First-principles data

Crystal  Symmetry  System  Method  Result
NaAg₂Cl₃  #139  Br_Cl defect (next to 5 Ag and 1 Na), 1 of 15 replaced  r2SCAN meta-GGA  substitution energy 0.25 eV
zinc gallium selenide  #111  Bi_Se defect, 1 of 16 replaced  r2SCAN meta-GGA  net spin moment of the cell 1 μB; largest spin moment on one atom 0.283 μB
ScCo₆Ge₄Si₂  #191  -  DFT (PBEsol)  density of states within about 0.4 eV of the Fermi level 0.649 states/eV per atom; shear modulus (Hill average) 120.0 GPa; Young's modulus (Hill average) 298.4 GPa; elastic constant C11 345.5 GPa; elastic constant C12 101.1 GPa; elastic constant C13 99.20 GPa
Pd₃Au₃Ag₃InSn₅  #146  -  DFT (PBEsol)  theoretical band gap 0.00 eV